Computed values

Formula	Space group	System	Method	Density of states within about 0.2 eV of the Fermi level [states/eV per atom]	Mean Fermi velocity [10⁵ m/s]	Energy relative to the unstrained cell [meV/atom]	Mean in-plane stress, positive in tension [GPa]
CoNiSe2	P-3m1	+2% biaxial strain in the (0001) plane, other dimensions held	DFT-PBEsol	0.873	3.210	10.82	5.958